Calculated properties

PET-OMAD-S (machine-learned potential) gives BaLaBi (Imm2) a frequency of the lowest Γ-point optical mode (negative values denote imaginary frequencies) of 19.75 cm-1.